Calculated properties

When a Si interstitial defect in ferroelectric orthorhombic zirconium dioxide is calculated with DD-RSH-CAM (remark: this charge state isn't settled), the closest silicon–oxygen distance, charge state +4 is 1.75 Å, the closest silicon–oxygen distance, charge state +1 is 1.66 Å, the closest silicon–oxygen distance, charge state 0 is 1.68 Å and the closest silicon–oxygen distance, charge state -2 is 1.75 Å. When a Si interstitial defect in indium gallium zinc oxide (R3m, No. 160) is calculated with DD-RSH-CAM (remark: this charge state isn't settled), the closest silicon–oxygen distance, charge state +2 is 1.69 Å. When interstitial Si in rhombohedral YOF (R-3m) is calculated with DD-RSH-CAM (remark: the guest may have taken a host atom's site; this charge state isn't settled), the closest silicon–oxygen distance, charge state +4 is 1.62 Å. We ran HSE06 on Si substituting for O in tetragonal PTO (P4mm, No. 99) (site 1b, first coordination shell 1 × Ti, average site–Ti distance 1.76 Å) (remark: this charge state isn't settled) and found that its closest silicon–oxygen distance, charge state +6 is 1.68 Å, its distance of the Si atom from the lattice site, charge +6 is 3.56 Å, its closest silicon–titanium distance, charge state -2 is 2.31 Å and its distance of the Si atom from the lattice site, charge -2 is 0.16 Å. We ran HSE06 on Si substituting for La in A-lanthana (remark: this charge state isn't settled) and found that its closest silicon–oxygen distance, charge state +1 is 1.65 Å, its distance of the Si atom from the lattice site, charge +1 is 0.89 Å, its closest silicon–oxygen distance, charge state -1 is 1.73 Å and its distance of the Si atom from the lattice site, charge -1 is 0.95 Å. We ran HSE06 on Si substituting for O in ceria (cerium dioxide) (Fm-3m, No. 225) (remark: this charge state isn't settled) and found that its closest silicon–oxygen distance, charge state +6 is 1.64 Å and its distance of the Si atom from the lattice site, charge +6 is 2.15 Å. When Si substituting for O in α-gallium(III) oxide (R-3c, No. 167) is calculated with DD-RSH-CAM (remark: this charge state isn't settled), the closest silicon–oxygen distance, charge state 0 is 1.77 Å, the distance of the Si atom from the lattice site, charge 0 is 0.90 Å, the closest silicon–gallium distance, charge state -2 is 2.18 Å and the distance of the Si atom from the lattice site, charge -2 is 0.04 Å. We ran DD-RSH-CAM on Si on O's site in monoclinic HfO2 (P21/c) (on the 4e site with 3 Hf + 1 O neighbours at a mean 2.19 Å) and found that its closest silicon–oxygen distance, charge state 0 is 1.76 Å, its distance of the Si atom from the lattice site, charge 0 is 1.29 Å, its closest silicon–hafnium distance, charge state -2 is 2.43 Å, its distance of the Si atom from the lattice site, charge -2 is 1.29 Å, its closest silicon–hafnium distance, charge state -3 is 2.44 Å and its distance of the Si atom from the lattice site, charge -3 is 1.30 Å.